{"formula": "Sc2RuGe2", "sg": "C2/m, No. 12", "xc": "DFT (r2SCAN)", "Sc 3d PDOS per atom integrated over occupied states": 1.8, "scandium 3d band centre (filled states only, Fermi level at zero) [eV]": -2.00, "Ru 4d PDOS per atom integrated over occupied states": 7.5, "ruthenium 4d band centre (filled states only, Fermi level at zero) [eV]": -2.49, "Ge 4s PDOS per atom integrated over occupied states": 1.4, "germanium 4s band centre (filled states only, Fermi level at zero) [eV]": -9.20}
{"formula": "CsMn2V2O7Cl", "sg": "Pma2", "xc": "r2SCAN+U", "Cs 5p PDOS per atom integrated over occupied states": 6.0, "Cs 5p-band center vs. VBM (occupied states) [eV]": -7.44, "Mn 3d PDOS per atom integrated over occupied states": 5.1, "Mn 3d-band center vs. VBM (occupied states) [eV]": -2.72, "V 3d PDOS per atom integrated over occupied states": 2.9, "V 3d-band center vs. VBM (occupied states) [eV]": -4.53}
{"formula": "W3Al2GeSi3", "sg": "C2, No. 5", "xc": "DFT (r2SCAN)", "W 5d PDOS per atom integrated over occupied states": 5.4, "tungsten 5d band centre (filled states only, Fermi level at zero) [eV]": -2.82, "Al 3p PDOS per atom integrated over occupied states": 2.1, "aluminum 3p band centre (filled states only, Fermi level at zero) [eV]": -4.72, "Ge 4s PDOS per atom integrated over occupied states": 1.3, "germanium 4s band centre (filled states only, Fermi level at zero) [eV]": -9.42}
{"formula": "LaIr4In", "sg": "F-43m, No. 216", "xc": "DFT (r2SCAN)", "In 5s PDOS per atom integrated over occupied states": 1.1, "indium 5s band centre (filled states only, Fermi level at zero) [eV]": -6.11, "In 5p PDOS per atom integrated over occupied states": 1.9, "indium 5p band centre (filled states only, Fermi level at zero) [eV]": -3.94}
{"formula": "TaVPd6", "sg": "P4/mmm, No. 123", "xc": "DFT (r2SCAN)", "Ta 5d PDOS per atom integrated over occupied states": 3.6, "tantalum 5d band centre (filled states only, Fermi level at zero) [eV]": -3.61, "V 3d PDOS per atom integrated over occupied states": 3.7, "vanadium 3d band centre (filled states only, Fermi level at zero) [eV]": -1.69, "Pd 4d PDOS per atom integrated over occupied states": 9.3, "palladium 4d band centre (filled states only, Fermi level at zero) [eV]": -3.45}
{"formula": "Bi2CmO4Br", "sg": "P4/mmm", "xc": "DFT (r2SCAN)", "Cm 5f PDOS per atom integrated over occupied states": 7.1, "ε_5f − E_VBM (Cm, occupied states) [eV]": -1.23, "O 2p PDOS per atom integrated over occupied states": 4.9, "O 2p-band center vs. VBM (occupied states) [eV]": -3.38, "Br 4p PDOS per atom integrated over occupied states": 5.6, "Br 4p-band center vs. VBM (occupied states) [eV]": -2.63}
{"formula": "Na3La3SnS8", "sg": "R-3m, No. 166", "xc": "r2SCAN+rVV10", "La 5d PDOS per atom integrated over occupied states": 1.7, "La 4f PDOS per atom integrated over occupied states": 0.2, "La 4f-band center vs. VBM (occupied states) [eV]": -0.68, "Sn 5s PDOS per atom integrated over occupied states": 1.2, "Sn 5s-band center vs. VBM (occupied states) [eV]": -6.89, "Sn 5p PDOS per atom integrated over occupied states": 1.9}
{"formula": "Sr2AgAu3Sn4", "sg": "P-4m2, No. 115", "xc": "DFT (r2SCAN)", "Ag 4d PDOS per atom integrated over occupied states": 9.8, "silver 4d band centre (filled states only, Fermi level at zero) [eV]": -5.10, "Au 5d PDOS per atom integrated over occupied states": 9.7, "gold 5d band centre (filled states only, Fermi level at zero) [eV]": -4.99, "Sn 5s PDOS per atom integrated over occupied states": 1.6, "tin 5s band centre (filled states only, Fermi level at zero) [eV]": -7.36}